Calculated properties

Compound & Space group & System & Theory & Remark & Result \\
\hline
non-crystalline In–Ga–Zn oxide with [In]:[Ga]:[Zn] = 1:3:2 & - & O atom (bonded to 2 In and 2 Zn; 2.55 Å from the defect) at interstitial H (charge -1; as a hydroxyl; nearest metals Ga at 2.4 Å, Zn at 2.5 Å, In at 2.6 Å, Zn at 2.8 Å and Zn at 2.8 Å) & r2SCAN meta-GGA & not checked against measurements; a learned potential made the glass; metals trap two of the electrons, and in HSE06 such forms are almost never as stable as charge +1; without the cell's charged background, about 0.2 eV higher per unit of positive charge; with the core hole its sign may differ & initial-state ΔBE(O 1s) vs. the O mean in the defect-free film -0.01 eV; initial-state O 1s core-level shift (CLS) from the same atom's binding energy in the pristine structure 0.18 eV \\
Si0.5Ge0.5(100), with OH on each dimer's Si and H on its Ge, on alternate sides of the row & - & surface Si atom (bonded to O, Si and Ge, and to Cl of the adsorbate; 1.5 Å below the adsorbate-free surface's top heavy atom) beside reacted Cl2 (split into Cl (on Ge) and Cl (on Si)), coverage 0.82 per nm² & PBEsol ΔSCF on r²SCAN+rVV10 geometries & one random arrangement of the alloy; other products may be lower & Si 2p3/2 core ionization energy (relative to the vacuum level of the surface with no adsorbate, calibrated using one experimental peak) 105.29 eV; ΔE$_{B}$(Si 2p3/2) relative to the substrate line 1.52 eV \\
clean (110) surface of tantalum & - & Mo atom (bonded to 6 C, and to 2 Ta of the surface) of intact adsorbed Mo(CO)6, areal coverage of 0.81 per square nanometer & r²SCAN+rVV10 & - & min. Mo-C bond distance 2.00 Å; maximum bond distance r$_{max}$(Mo–C) 2.33 Å; d(Mo–Ta_surf) 2.76 Å; height h above the top non-H atom of the adsorbate-free slab 2.2 Å \\
amorphous InGaO_x (In/Ga = 1/1) & - & O atom (bonded to 2 In and 2 Ga at 1.90 to 2.31 Å), quenched structure 7, no defects & LAK on r²SCAN geometries & such values missed their lab check; a learned potential made the glass & electric quadrupole coupling constant C_Q of the O-17 nucleus 2.93 MHz \\
gaseous Zr(OMe)4(NHMe2) & - & name: (dimethylamine)tetramethoxozirconium & binary-encounter-Bethe (BEB) theory on Hartree-Fock orbitals with an ωB97M-V threshold & not checked against measurements & electron-impact total ionization cross section (TICS) at 70 eV 29.6 Å²; electron-impact total ionization cross section (TICS) at 100 eV 29.6 Å²; electron-impact total ionization cross section (TICS) at 200 eV 24.3 Å²; electron-impact total ionization cross section (TICS) at 500 eV 14.6 Å²; electron-impact total ionization cross section (TICS) at 1000 eV 8.96 Å² \\
fluorinated (001)-oriented m-HfO$_{2}$ slab with 7.6 bridge-bonded F atoms per nm² & - & F atom (bonded to B, and to Hf of the surface; one of 2 alike) of intact adsorbed BF3, areal coverage of 0.95 per square nanometer & r²SCAN on r²SCAN+rVV10 geometries & one of several forms of this termination; the surface is metastable, as it has a lower form & ground-state partial charge on F from Bader analysis -0.81 e; Bader charge of F with the core hole (hole charge included) -0.02 e; increase in the adsorbate's Bader electron population with the core hole (an overestimate of the charge transfer) 0.17; max–min spread in initial-state F 1s chemical shifts among like atoms 0.22 eV \\
MgO & Fm-3m & interstitial Sn, in the lowest form on its migration path & GGA-PBEsol & not checked against measurements & relaxation volume in charge state +2 with the Fermi level at the valence band maximum 39.5 Å^3; defect relaxation volume in charge state +2 at E$_{F}$ = E$_{CBM}$ 59.0 Å^3 \\
anatase-phase TiO$_{2}$/GeO$_{2}$ superlattice with (100) interfaces & - & 2 and 2 cation planes in turn, stress-free, space group Pmna, the ideal anatase cell's axes, single domain at 0 K and fixed strain & r²SCAN+rVV10 with PBEsol's Born charges and ε∞ & this method missed its lab check & mean static dielectric constant ε$_{0}$ 22.0; static permittivity ε$_{⊥}$ perpendicular to the layers 20.3; static ε$_{r}$ (E ∥ a) 20.3; zero-frequency dielectric constant for E ∥ b 27.9; static permittivity parallel to the c axis 17.7 \\
clean (111) surface of copper & - & C atom (in C6H5CoO; bonded to H, 2 C and Co; one of 5 alike) of the adsorbed product of the step CoCp(CO)2 → Co(C5H5)(CO)* + CO*, areal coverage of 1.14 per square nanometer & RPBE ΔSCF on r²SCAN+rVV10 geometries & its lab check passed, but had no case like this; not fully relaxed in its magnetic state; the product may have lower forms & BE(C 1s) relative to the Fermi edge with single-line experimental calibration 284.31 eV \\
reactant complex of the gas-phase ligand exchange Ru(acac)3 + BH3 → RuH(acac)2 + BH2OC(CH3)(CHC(CH3)(O)) & - & doublet; acac: acetylacetonate & ωB97X-D3(BJ) & - & scissile Ru–O bond distance 2.02 Å; Ru-O Mayer bond order (bond broken by the reaction) 0.80; scissile B–H bond distance 1.21 Å; B-H Mayer bond order (bond broken by the reaction) 0.95; Ru-H bond distance (bond that forms during the reaction) 3.02 Å; Mayer bond order of the new Ru–H bond made by the reaction 0.00 \\
the reaction Al(CH3CH(CH2)CH3)3(g) + RuCp2(g) → RuAl(s) + 23/8 CH3C(CH2)CH3(g) + 7/2 CH3CCH(g) & - & - & RPBE//rev-vdW-DF2 & this method missed its lab check, putting depositions too far uphill & electronic reaction energy ΔE$_{r}$ 4.07 eV; Δ$_{r}$G at 200 °C, p$_{i}$ = 1 bar for every gas -0.18 eV; Δ$_{r}$G at 300 °C, p$_{i}$ = 1 bar for every gas -0.99 eV; Δ$_{r}$G at 400 °C, p$_{i}$ = 1 bar for every gas -1.79 eV \\
vanadium nitride (VN) & #187 & $\mathrm{Cl_{i}}$ diffusion, at the rate-limiting saddle point for three-dimensional migration, Cl adjacent to 3 N and 4 V, while at equilibrium Cl replaces one N and pushes it off its site & r2SCAN meta-GGA & - & closest Cl-N contact 1.83 Å; closest Cl-V contact 1.98 Å; distance between the Cl atom and the closest N site of the perfect lattice 1.34 Å; jump length λ of the chlorine atom 1.57 Å \\
polar orthorhombic (Pca21) ZrO2 with Ga on 9.38% of the cation sites and V on 9.38% of the cation sites & - & stress-free, one quasi-random Zr26Ga3V3O64 cell & r2SCAN meta-GGA & not checked against measurements; the polar phase is strongly distorted & B$_{H}$ 151 GPa; polycrystalline shear modulus in the Hill approximation 65 GPa \\
molybdenum disilicide (MoSi$_{2}$) & #139 & Hf diffusion by exchange with a vacancy, Mo-site substitutional–vacancy pair, vacancy also on the Mo site & r2SCAN meta-GGA & - & Bader charge on Hf at the saddle point 1.19 e; m_Hf at the TS 0 μB; V$_{rel}$ (saddle point) 13.4 Å^3; closest Hf-Si contact in the saddle-point configuration 2.55 Å; closest Hf-Mo contact in the saddle-point configuration 3.22 Å \\
diffusion of the pair of substitutional Ru and a vacancy on Rh sites along the Σ3 (112)[1-10] symmetric tilt grain boundary in CsCl-type RhAl & - & - & r2SCAN meta-GGA & not checked against measurements & migration barrier along [1$\bar{1}$0] 3.56 eV; migration barrier along [11$\bar{1}$] 4.29 eV; lowest-direction migration energy relative to bulk -0.69 eV; migration barrier in the easiest direction minus the bulk's, plus the segregation energy -0.76 eV \\
antipolar orthorhombic (Pbca) Hf0.5Zr0.5O2 with La on 6.25% of the cation sites, Ce on 3.12% of the cation sites and compensating vacancies on 1.56% of the O sites & - & stress-free, one quasi-random Zr15Hf14La2CeO63 cell & DFT-LDA & not checked against measurements & smallest pseudocubic lattice constant 5.012 Å; intermediate edge length of the pseudocubic cell 5.085 Å; maximum pseudocubic lattice parameter 5.224 Å \\